DFT results

Within ωB97X-D3(BJ), the product complex of the gas-phase ligand exchange HfH3Cl + SiH4 → HfH4 + SiH3Cl (singlet) is found to have a r(Hf–Cl) of the scissile bond of 4.27 Å, a MBO of the Hf–Cl bond that breaks in the reaction of 0.04, a r(Si–H) of the scissile bond of 3.59 Å, a MBO of the Si–H bond that breaks in the reaction of 0.00, a Hf-H internuclear distance for the bond formed in going from reactants to products of 1.85 Å and a Hf-H Mayer bond order (bond formed by the reaction) of 0.98.